* α-cristobalite SiO2(101) at a single-silanol coverage of 4.9 groups/nm², etch step (*O)3Si(CH3) + HF(g) → (*O)3SiF + CH4(g) (HF replacing CH3), 1.63 nm² cell: transition-state theory on RPBE//r2SCAN+rVV10 (remark: r2SCAN+rVV10 missed its lab check on barriers) log₁₀ of the barrier-crossing rate (s⁻¹ per free site) from the gas phase at 25 °C and 1 Torr -29.0, log₁₀ of the barrier-crossing rate (s⁻¹ per free site) from the gas phase at 250 °C and 1 Torr -15.6, log₁₀ of the barrier-crossing rate (s⁻¹ per free site) from the gas phase at 600 °C and 1 Torr -8.4, log₁₀[k(25 °C)/s⁻¹] for reaction from the adsorbed complex -22.9, log₁₀[k(250 °C)/s⁻¹] for reaction from the adsorbed complex -7.7
* AlSb (#216), (111) intrinsic stacking fault: DFT (r2SCAN) excess volume per unit fault area, ΔV/A 0.031 Å, change in electron potential energy across the fault in the direction of the cation face 0.006 eV
* InGaZnO4 with an amorphous structure, O vacancy holding two H (charge +1; as two H on metals; the missing O was bonded to 3 In and 1 Zn; nearest metals Zn at 1.7 Å, In at 2.3 Å, In at 2.3 Å, In at 2.5 Å and Zn at 3.0 Å): LAK on r2SCAN geometries (remark: not checked against measurements; a learned potential made the glass; the structure isn't a minimum in HSE06; this form is never the stable one in HSE06) standard deviation of the complete electron paramagnetic resonance line shape from hyperfine coupling to indium, gallium and hydrogen nuclei 19.1 mT, standard deviation of the full EPR spectrum due to In, Ga and H hyperfine splittings excluding the largest-contributing nucleus 15.2 mT, PR_spin (fraction of cell, ≈170 atoms) 0.051
* initially bare α-Al2O3(0001), after adsorbing 5.1 HBr per nm², removal of one surface atom as H2O(g), 1.37 nm² cell: rev-vdW-DF2//r2SCAN+rVV10 (remark: not checked against measurements; an upper bound) removal energy at the easiest site found, with any ligands taken from the surface 2.38 eV
* Ca2SnGe2 (#127), r2SCAN structure: r2SCAN + spin-orbit coupling + Boltzmann transport with a constant relaxation time (remark: the same calculation in r2SCAN missed its lab check on Hall coefficients for a constant mean free path) ordinary Hall coefficient R0 at 295 K in a weak field parallel to a (negative for electron-like carriers) -0.734 ×10⁻¹⁰ m³/C, 295 K low-field ordinary Hall coefficient (B along c, electrons negative, holes positive) 4.63 ×10⁻¹⁰ m³/C, ordinary Hall coefficient R0 in the weak-field limit at 295 K, averaged over directions (negative for electron-like carriers) 1.05 ×10⁻¹⁰ m³/C
* gaseous Ga(hfac), name: (hexafluoroacetylacetonato)gallium: binary-encounter-Bethe (BEB) theory on Hartree-Fock orbitals with an ωB97M-V threshold (remark: not checked against measurements) electron-impact total ionization cross section (TICS) at 10 eV 0.0104 Å², electron-impact total ionization cross section (TICS) at 12 eV 0.441 Å², electron-impact total ionization cross section (TICS) at 15 eV 1.24 Å², electron-impact total ionization cross section (TICS) at 20 eV 3.05 Å², electron-impact total ionization cross section (TICS) at 30 eV 7.99 Å², electron-impact total ionization cross section (TICS) at 50 eV 13.9 Å²
* amorphous indium gallium zinc oxide with an atomic ratio of In:Ga:Zn = 1:3:2, O atom (neighbours Ga at 1.86 Å (which has 4 O), Zn at 1.89 Å (3 O), Ga at 1.99 Å (5 O); 2.43 Å from the defect) at interstitial H (charge 0; as H on metal; nearest metals Zn at 1.7 Å, Zn at 1.9 Å, Zn at 2.7 Å, In at 2.8 Å and Zn at 2.8 Å): HSE06 on r2SCAN geometries (remark: a learned potential made the glass; this form is never the stable one in HSE06) s contribution to the local spin moment in the PAW sphere 0.003 electrons, α minus β p-electron population in the atom's PAW sphere 0.083 electrons
* amorphous In-Ga-O with In:Ga = 3:1, In atom (with a share of the trapped electrons; neighbours O at 2.07, 2.15, 2.16 and 2.19 Å; nearest metal In at 2.87 Å; 2.19 Å from the defect) at an O vacancy (charge 0; the missing O was bonded to 4 In; nearest metals In at 1.8 Å, In at 2.2 Å, In at 2.3 Å, In at 2.4 Å and Ga at 3.6 Å): LAK ΔSCF on r2SCAN geometries (remark: not checked against measurements; a learned potential made the glass) In 3d BE shift vs. mean In BE of the defect-free film -0.32 eV
* gas-phase dissociation Mo(NtBu)(NMe2)2⁺ → Mo(NMe2)2 + NtBu⁺ (rearranged): ωB97M-V//ωB97X-D3(BJ) (remark: not checked against measurements) reaction energy for dissociation at 0 K 4.92 eV
* pair of neutral Cl and Ca atoms in vacuum, lowest electronic state found, classical scattering by the repulsive part of the potential, by centre-of-mass energy: scalar-relativistic ωB97M-V (remark: not checked against measurements) σm at 100 eV 3.53 Å², σm at 300 eV 2.01 Å², σm at 1000 eV 0.902 Å², σm at 3000 eV 0.391 Å²
* hydroxylated monoclinic HfO2(-111), with 2.3 terminal OH and 2.3 bridging OH per nm², Br atom (in Br2Hf; bonded to Hf) of the adsorbed product of the step O-H* + O-HfBr3* → (O)2HfBr2* + HBr (earlier: HfBr4 binds at O-H and loses Br as HBr), coverage 0.76 per nm²: PBEsol ΔSCF on r2SCAN+rVV10 geometries (remark: not checked against measurements; the product may have lower forms) Br 3d5/2 XPS chemical shift referenced to the Br atom bonded to Hf in the free HfBr4 molecule -2.28 eV
* Li interstitial in hydrogenated amorphous silicon carbonitride (a-SiCN:H, 21 at.% H), charge 0, mean over cells: DFT (r2SCAN) (remark: not checked against measurements; the glass is a bond-switching model; charge or spin leaves the guest in some cells; the guest binds to a flaw of the glass in some cells) barrier to diffuse 10 Å from its lowest-energy site 1.25 eV
* second activated complex formed as HF splits the tin–oxygen bond of Sn(OH)3-OSn(OH)3 (a cluster mimicking SnO2) in aqueous solution, no further explicit waters, etchant at 1 mol/L, a path on which the metal first binds the new group; at this point: H transfer: B3LYP-D4/C-PCM Sn-O bond distance (bond to the leaving group) 2.082 Å, magnitude of the imaginary vibrational frequency 1306 cm⁻¹
* amorphous In-Zn-O with In:Zn = 5:1, O atom (bonded to 3 In and 1 Zn at 1.95 to 2.56 Å), defect-free, quenched sample 1: LAK on r2SCAN geometries (remark: such values missed their lab check; a learned potential made the glass) ¹⁷O quadrupole coupling C_Q (eQV_zz/h) 2.31 MHz
* ZnMe2 adsorbed on bare Cu(111), coverage 1.14 per nm², reacted: split into ZnCH3 (on Cu) and CH3 (on Cu), 1 Zn-C bond opened: rev-vdW-DF2 closest bonding distance of adsorbate Zn to surface Cu 2.49 Å
* single Ru adatom at an A step (with a square microfacet) of fcc Co(111): transition-state theory on RPBE (remark: the same calculation in r2SCAN+rVV10 missed its lab check on barriers; the prefactor is assumed, and may be tenfold off) Γex per path for step descent at 25 °C 1.1e+09 s⁻¹, Γex per path for step descent at 100 °C 5e+09 s⁻¹, Γex per path for step descent at 250 °C 2.8e+10 s⁻¹, Γex per path for step descent at 400 °C 7.1e+10 s⁻¹
* LaSi2 (I41/amd), 0.2 at.% excess La: r2SCAN + transition-state theory with r2SCAN vibrations (remark: this method missed its lab check on diffusion in compounds; leaves out a mechanism that could be faster; a lower path may exist) Arrhenius activation energy of the basal-plane mass-transport diffusion coefficient of complete formula units (not a tracer coefficient) at 300 °C 4.11 eV, log10 of the mass-transport (not tracer) diffusion coefficient of whole formula units in cm²/s at 100 °C in the basal plane -54.1, log10 of the mass-transport (not tracer) diffusion coefficient of whole formula units in cm²/s at 300 °C in the basal plane -34.7, log10 of the mass-transport (not tracer) diffusion coefficient of whole formula units in cm²/s at 400 °C in the basal plane -29.4, pre-exponential factor of the net-transport (non-tracer) diffusion coefficient of whole formula units in the basal plane 30 cm²/s, ΔV* of the net-transport diffusivity of whole formula units (not tracer), in the basal plane 2.59 atomic volumes
* gas-phase ion-pair formation e⁻ + SiMeI3 → SiI3⁻ + CH3⁺ + e⁻: B2GP-PLYP-D3(BJ)//ωB97X-D3(BJ) (remark: not checked against measurements) Eth (thermochemical, 0 K) 10.14 eV
* zinc- and silicon-codoped wurtzite Al0.67Sc0.33N, with 2.08% and 2.08% of cation sites occupied, respectively, stress-free, one quasi-random Al30Sc16SiZnN48 cell: hybrid DFT (HSE06) (remark: this method missed its lab check) theoretical energy band gap (counting any defect levels) 4.46 eV
* (0001)-oriented beta-Si3N4 with surface concentrations of 6.0 NH2/nm2 and 6.0 NH/nm2, reaction N-SiH2(NEt2)* + N → N-SiH(NEt2)* + NH (hydrogen abstraction by a radical; following N-H* + SiH2(NEt2)2 → N-SiH2(NEt2)* + HNEt2; the grafted Si is bonded to one NH of the surface), 1.50 nm² cell: r2SCAN+rVV10 (remark: no other adsorption site was searched) zero-point vibrational energy (ZPVE) correction to the adsorption energy prior to reaction 0.01 eV
* polar orthorhombic (space group No. 29) Hf0.5Zr0.5O2 co-substituted with La (3.12% of cation sites) and Gd (3.12% of cation sites) plus compensating O-site vacancies (1.56% of O sites), stress-free, one quasi-random Hf15Zr15LaGdO63 cell: hybrid DFT (HSE06) (remark: not checked against measurements) a-axis lattice parameter 5.278 Å, cell length b 5.067 Å, lattice constant c 5.109 Å
* oxygen vacancy near the HfO2/Si(001) interface, 2.7 Å into the amorphous HfO2 from interface 1, the upper (001) face of Si against HfO2, at a site bonded to 3 Hf, Fermi level at the VBM of Si, against O2 molecules: hybrid DFT (HSE06) (remark: one site in one model; not checked against measurements) formation energy of the +1 charge state 5.02 eV, formation energy of the 0 charge state 6.31 eV
* single Al atom on suspended pristine single-layer h-BN, 6% biaxial tension applied, where it lands, in a periodic sheet of 72 atoms: r2SCAN+rVV10 ε_HOMO relative to E_vac on the atom's side -3.63 eV, lowest unoccupied molecular orbital (LUMO) energy with respect to the vacuum on the atom's side of the sheet -2.57 eV
* HfCo3B2 (P6/mmm), r2SCAN structure: LAK (remark: the lattice has imaginary phonons at 295 K in one or more functionals) mean Fermi velocity vF 5.11 ×10⁵ m/s